Compound, Space group, System, Functional, Remark, Result
am-InGaZnO4, -, "In atom (with a share of the trapped electrons; neighbours O at 2.01, 2.17 and 2.22 Å; nearest metal In at 2.81 Å; 2.04 Å from the defect) at an O vacancy (charge 0; the missing O was bonded to 3 In and 1 Zn; nearest metals In at 1.5 Å, In at 2.0 Å, In at 2.4 Å, Zn at 2.5 Å and Zn at 3.1 Å)", LAK ΔSCF on r2SCAN geometries, not checked against measurements; a learned potential made the glass, "In 3d chemical shift in binding energy, referenced to the average of all In sites in the defect-free film -0.53 eV"
"amorphous multicomponent oxide with In, Ga and Zn cations in a mole ratio of 1:2:1", -, "O atom (bonded to 1 Ga and 2 Zn; 3.64 Å from the defect) at an O vacancy (charge 0; the missing O was bonded to 1 In, 2 Ga and 1 Zn; nearest metals In at 1.4 Å, Ga at 1.8 Å, Zn at 2.5 Å, Ga at 2.5 Å and Ga at 3.5 Å)", r²SCAN, not checked against measurements; a learned potential made the glass; with the core hole its sign may differ, initial-state O 1s binding energy relative to the average for oxygen in the defect-free film 0.13 eV; initial-state O 1s core-level binding energy shift relative to the same atom in the defect-free structure 0.25 eV
"CH3CNCH3 on Si-terminated RhSi(011) (MnP prototype, axes b < a < c)", -, -, rev-vdW-DF2, this method missed its lab check, "ΔEf (vs. CH4(g), NH3(g), H2(g)) 2.17 eV"
clean α-Al2O3(0001), -, "surface Al atom (bonded to 3 O, and to N of the adsorbate; 0.3 Å above the adsorbate-free surface's top heavy atom) beside intact adsorbed aniline, adsorbed at an areal density of 0.73/nm²", r2SCAN+rVV10, -, aluminum–oxygen bond length 1.71 Å; Al(surface)-N(adsorbate) bond distance 2.03 Å
O interstitial in 4:2:3 (In:Ga:Zn) amorphous In-Ga-Zn oxide, -, "at a site where it rests at charge 0 as a peroxide ion, with O bonded to In at 2.12 Å, In at 2.20 Å, In at 2.55 Å, and O bonded to Zn at 1.94 Å, In at 2.18 Å, Ga at 2.23 Å", HSE06 (relaxed in HSE06), "a learned potential made the glass; not checked against measurements, and a related check on crystals missed; the RPA puts such levels lower in energy; one site in one model; includes a lasting rearrangement of the glass", Ec − ε(0/2−) 0.85 eV
w-Al0.75Sc0.25N:Y with Y at 16.7% of cation sites, -, "(0001)-oriented film at +1% biaxial strain, single Al28Sc12Y8N48 special quasirandom structure, lowest unconstrained polarization-switching path found for 48 formula units", r2SCAN+rVV10, not checked against measurements, barrier height for polarization switching 43.0 meV per formula unit
2H-AlN, -, "Y_Al–Va_Al pair, M_tot = 3 μ_B at q = 0, M_tot = 2 μ_B at q = -1", HSE, the spin is unsure; such values missed their lab check, "energy released on relaxing charge state 0 from the equilibrium geometry of charge state -1 to its own 0.52 eV; mean number of phonons emitted (Huang–Rhys factor) on relaxing in charge state 0 from the charge -1 geometry 9.8; effective phonon energy ħΩ in charge state 0, along the 0/-1 configuration coordinate 40 meV; energy released on relaxing charge state -1 from the equilibrium geometry of charge state 0 to its own 0.50 eV; mean number of phonons emitted (Huang–Rhys factor) on relaxing in charge state -1 from the charge 0 geometry 9.4; effective phonon energy ħΩ in charge state -1, along the 0/-1 configuration coordinate 40 meV"
oxygen interstitial in a-Ga2O3, -, "charge -2, as an oxide ion, with O bonded to Ga at 1.97 Å, Ga at 1.98 Å, Ga at 2.01 Å, Ga at 2.08 Å", r²SCAN, a learned potential made the glass, harmonic frequency of the defect's highest localized mode with the host clamped 572 cm⁻¹; Bader charge on that O atom -1.34 e
TiSi2, Fddd, "Sn migration by the vacancy mechanism, on Si's site, paired with a vacancy of Si, axes a < b < c", r²SCAN, not checked against measurements, solute–vacancy binding enthalpy at 0 K (positive when the pair is bound) 0.39 eV
"Mo(C6H6)(CO)3* on O-precovered Mo(110), 11.4 O nm⁻²", -, 1.75 nm² surface supercell, rev-vdW-DF2, "the layer rearranges into a higher form than its reference, and a lower one may exist; the layer has a lower arrangement that the search missed", "shortest bond from adsorbate Mo to surface Mo 2.85 Å; d_min(C–Mo), adsorbate C to surface Mo 2.09 Å; d_min(O–Mo), adsorbate O to surface Mo 2.06 Å; r_max(Mo–C), adsorbate-internal bonds 2.39 Å; longest carbon-carbon bond length in the adsorbate 1.42 Å; r_max(C–O), adsorbate-internal bonds 1.33 Å"
"HfO2, polar orthorhombic phase (Pca21)", -, "(001) orientation, -3% biaxial strain, uniform P reversal, +P → tetragonal → -P", r2SCAN+rVV10, this method missed its lab check; real films switch at far lower fields, "intrinsic switching field from the maximum slope of the energy path, forward 22.3 MV/cm; intrinsic coercive field from the maximum slope of the switching path, backward 21.8 MV/cm"
the gas-phase dissociative electron attachment e⁻ + WS3 → WS2 + S⁻, -, -, r2SCAN-D4//ωB97X-D3(BJ), not checked against measurements; a ground state's spin is unsure, thermochemical threshold Eth(0 K) 2.72 eV
gas-phase dissociation Sn(NHMe)4⁻ → Sn(NHMe)3 + NHMe⁻, -, -, ωB97M-V//ωB97X-D3(BJ), not checked against measurements, ΔE_diss(0 K) 2.47 eV
"amorphous multicomponent oxide with In, Ga and Zn cations in a mole ratio of 2:1:1", -, "O atom (bonded to 2 In and 2 Zn; 3.74 Å from the defect) at an O vacancy (charge 0; the missing O was bonded to 3 In; nearest metals In at 1.7 Å, In at 1.9 Å, In at 2.3 Å, In at 3.1 Å and Ga at 3.3 Å)", HSE06 on r2SCAN geometries, such values missed their lab check; a learned potential made the glass, ¹⁷O QCC (C_Q) 1.00 MHz
Si(100)-(2×1) with Cl-saturated dimers (1 Cl on each dimer Si), -, "one impact of a neutral 35 eV Ar atom, incident along the normal, aimed at a point 0.1 Å from the highest atom, which is Cl, on a line that passes 0.10 Å from Cl 1.9 Å above the top and 0.67 Å from Si at the top, slab at 0 K", PBEsol on r2SCAN geometries, "not checked against measurements; one trajectory, not a mean", "total-energy difference, final state (relaxed slab, departed species at rest) minus initial state (undisturbed slab, free projectile) 7.26 eV"
adlayer of Cp on Si-terminated HfSi(210) (axes b < c < a), -, 2.14 nm² surface supercell, r2SCAN+rVV10//rev-vdW-DF2, not checked against measurements, "adsorbate formation energy averaged over the layer, 0.5 nm⁻², with chemical potentials set by CH4(g) and H2(g) 5.12 eV; adsorbate formation energy averaged over the layer, 0.9 nm⁻², with chemical potentials set by CH4(g) and H2(g) 5.12 eV; adsorbate formation energy averaged over the layer, 1.4 nm⁻², with chemical potentials set by CH4(g) and H2(g) 5.14 eV; adsorbate formation energy averaged over the layer, 1.9 nm⁻², with chemical potentials set by CH4(g) and H2(g) 5.15 eV; adsorbate formation energy averaged over the layer, 2.3 nm⁻², with chemical potentials set by CH4(g) and H2(g) 5.22 eV; adsorbate formation energy averaged over the layer, 2.8 nm⁻², with chemical potentials set by CH4(g) and H2(g) 5.27 eV"
MoP, P-6m2, "suspended 1.2 nm diameter [10-10]-oriented nanowire, modeled as a periodic Mo22P22 cell of 44 atoms", RPBE on rescaled r2SCAN geometries, not checked against measurements, energy per atom relative to the bulk crystal at 0 K 0.652 eV atom⁻¹; excess energy per unit nominal surface area at 0 K 2.15 J m-2
α-cristobalite SiO2(101) with 4.9 single silanols per nm², -, "etch step (*O)2(*S)SiF + CH3F(g) → (*O)2SiF2 + *S(CH3) (CH3F breaking the Si-S back bond; S in place of one of the site's O neighbours), 1.63 nm² cell", HSE06-D3(BJ)//r2SCAN+rVV10 with a CCSD(T) cluster correction, not checked against measurements, reactant adsorption energy (negative if bound) -0.37 eV
"gaseous tris(N,N'-diisopropylformamidinato)yttrium (Y(iPr-fmd)3)", -, "C atom (bonded to H, N and 2 C; one of 6 alike), isolated molecular species", PBEsol ΔSCF on r2SCAN+rVV10 geometries, "its lab check passed, but lacked some of these elements", "EB(C 1s) (E_vac = 0, calibrated to one experimental line) 290.98 eV; shift in C 1s core ionisation energy relative to carbon attached to 4 H in CH4 gas 0.14 eV"
bare Ru(0001), -, "tricarbonyl(1,3-cyclohexadiene)ruthenium adsorbed on a full inhibitor layer of butanethiol (bound by BuSH → C4H9S* + ½ H2; 5.7 per nm²), 1.57 nm² cell", transition-state theory on optB88-vdW//r2SCAN+rVV10, not checked against measurements; with estimated vibrations, log10 of the rate constant for non-dissociative desorption in s⁻¹ at 150 °C 12.1
beta-Si3N4, P6_3/m, "Va_N–Va_Si pair, N site in a shell of 3 Si, mean radius 1.74 Å, charge states -1 and -2 with net moments of 0 μB and 1 μB respectively, the -2 state being metastable", DD-r2SCAN, one charge is never the lowest (negative U), configuration-coordinate difference ΔQ between the q = -1 and q = -2 equilibrium geometries 4.28 amu^½ Å; peak atomic displacement for the -1/-2 charge-state pair 0.95 Å
the reactant complex of the gas-phase protolysis Cu(Me-amd) + HCOOH → Cu(HCOO) + HMe-amd, -, "singlet; HMe-amd: N,N'-dimethylacetamidine, Me-amd: N,N'-dimethylacetamidinate", ωB97X-D3(BJ), -, Cu–N separation for the bond that undergoes scission in the reaction 1.85 Å; Mayer bond order of the reaction's scissile Cu–N bond 0.78; H–O separation for the bond that undergoes scission in the reaction 0.98 Å; Mayer bond order of the reaction's scissile H–O bond 0.90; Cu–O distance (bond formed in the reaction) 1.93 Å; Mayer bond order of the new Cu–O bond made by the reaction 0.45
gaseous NFCl2, -, name: dichlorofluoroamine, B2GP-PLYP-D3(BJ)//ωB97X-D3(BJ), -, vertical ionization energy 11.14 eV
the reaction W(CO)* → W* + CO* on Si-terminated tetragonal WSi2(112), -, -, r2SCAN+rVV10//rev-vdW-DF2, the same calculation in rev-vdW-DF2 missed its lab check; the top lies below the separated reactants or products, activation energy from the adsorbed reactant 1.37 eV